Task: estimate the DFT-HSE06 result for a sheet of ordered GeSe0.75Te0.25 in P21/m (1 layer).
Answer: calculated smallest direct gap 1.594 eV